First-principles data

## amorphous indium-zinc oxide (5:1 In:Zn), O atom (neighbours Zn at 1.98 Å (which has 4 O), In at 2.11 Å (5 O), In at 2.22 Å (6 O), In at 2.26 Å (4 O); 2.67 Å from the defect) at an O vacancy holding one H (charge +1; as H on metal; the missing O was bonded to 4 In; nearest metals In at 2.0 Å, In at 2.4 Å, In at 2.4 Å, In at 2.9 Å and In at 3.4 Å)
LAK ΔSCF on r2SCAN geometries results
remark: not checked against measurements; a learned potential made the glass; without the cell's charged background, about 0.2 eV higher per unit of positive charge
core-level O 1s binding-energy shift (relative to its element's mean in the defect-free film): 0.70 eV

## rhombohedral YOF [R-3m, #166], Cr substitutional on Y (Cr_{Y})
r2SCAN with HSE06 band edges results
remark: less sure for a partly filled d or f shell; the carriers may be the host's own; a charge may not be stable; the host's gap may be too narrow; this method missed its lab check
transition level above valence band (+3/+2): 0.97 eV
transition level below conduction band (+3/+2): 5.67 eV
transition level above valence band (-1/-2): 5.85 eV
transition level below conduction band (-1/-2): 0.79 eV